LDA predicts that orthorhombic CoNiInSb (Pmma, orthorhombic) (under biaxial strain of +3% in the (100) plane, other dimensions fixed) has a net moment of 0.15 μB per atom.
DD-r2SCANH predicts that tetragonal Sr<sub>4</sub>PBiS (I4mm, tetragonal) (P = 1 GPa) has a theoretical band gap of 1.35 eV.
HSE06 gives orthorhombic InGaAl2N3P (Imm2, #44) a theoretical band gap of 0.45 eV.
r2SCAN+rVV10 gives rhombohedral Pd<sub>3</sub>AuSn<sub>6</sub> (R-3m, rhombohedral) a volume of 21.9 Å³ per atom.
PET-OMAD-S+D3(BJ) (machine-learned potential) gives gamma-indium monoselenide (-2% axial strain in the [1-100] direction) an energy relative to the unstrained cell of 2.060 meV/atom and a uniaxial stress, positive in tension of -1.179 GPa.
PBEsol gives tetragonal Mn<sub>4</sub>CoPd<sub>15</sub> (P4/mmm, tetragonal) a volume of 14.2 Å³ per atom.
r2SCAN predicts that monoclinic MgSiO<sub>3</sub> (magnesium metasilicate) (P2<sub>1</sub>/c, monoclinic) has a lattice constant a of 18.27 Å, a lattice constant b of 8.821 Å, a lattice constant c of 5.181 Å, a density of 3.193 g/cm³, a mean distance to the nearest neighbour of 1.691 Å and a β of the conventional cell of 90.19 °. As measured, MgSiO3 (enstatite, Pbca) has a density of 3.2 g/cm³ (298 K).
SevenNet-0 (machine-learned potential) gives cubic CsGaCl<sub>3</sub> (Pm-3m, cubic) (Pm-3m starting model) a bulk modulus of 27 GPa.
HSE06 gives cubic LiAu<sub>2</sub> (Fd-3m, cubic) a volume of 19.4 Å³ per atom.
MGGAC predicts that trigonal Mg<sub>5</sub>HgS<sub>4</sub>Se<sub>2</sub> (P3m1, trigonal) has a mean electron mass of 0.33 electron masses.
HSE06 predicts that Ca4N2Se (Cmcm) (at 15 GPa) has a lattice constant a of 3.544 Å, a lattice constant b of 11.59 Å, a lattice constant c of 11.52 Å, a density of 3.753 g/cm³, a mean distance to the nearest neighbour of 2.366 Å and a shortest distance from N to its first shell of neighbours of 2.260 Å.
r2SCAN gives monoclinic Sc<sub>4</sub>ZrN (C2/c, monoclinic) a mean distance from the N site to its 6 nearest neighbours of 2.240 Å.